Simulation summary

Q: What does ωB97M-V/SMD//B3LYP-D4 give for Si-Si bond cleavage in SiH(SiH3)2-SiH3 (a cluster model of silicon) by NH3 in aqueous solution (3 further explicit waters, etchant at 1 mol/L, direct path with no adduct) (remark: this method missed its lab check)?
A: The electronic energy ΔE of the prereaction complex referenced to the free reactants is -22.0 kJ mol⁻¹, the electronic energy of the transition state relative to the separated reactants (Si-N forms, Si-Si breaks and H transfer) is 114.4 kJ/mol and the electronic energy of the post-reaction complex with respect to the separated reactants is -36.6 kJ mol⁻¹.

Q: What does r2SCAN+rVV10 give for a free-standing (101) slab of polar orthorhombic (Pca21) ZrO2 with 8 cation layers (polar axis c, with 1 H2O taken up on each face and 1 × (H⁺ taken off on the positive face and H⁺ added on the negative face) per 37 Å² cell) (remark: not checked against measurements)?
A: The mean cation Bader charge QB in cation layer 7 from the positively polarised surface is 2.69 e and the mean cation Bader charge QB in cation layer 8 from the positively polarised surface is 2.65 e.

Task: estimate the optB88-vdW//rev-vdW-DF2 result for SiCl2I2 on δ-Ni2Si(100), Ni-terminated, in the b < a < c axis setting (remark: the same calculation in rev-vdW-DF2 missed its lab check; some starts fell apart, so it may be short-lived).
Answer: Ead (negative = bound) -1.73 eV and E_f (vs. HCl(g), SiH4(g), HI(g), H2(g)) -4.68 eV

Q: What does ωB97M-V/SMD//B3LYP-D4 with no outer waters give for the reaction [VOCl(H2O)4]⁺ + Cl⁻ ⇌ [VOCl2(H2O)3] + H2O in aqueous solution (remark: this method missed its lab check; the method's mean absolute error on like measurements is 8.1 log units)?
A: The base-10 logarithm of the binding constant K at 25 °C is 7.7 and the standard-state reaction Gibbs free energy (25 °C) is -44.0 kJ mol⁻¹.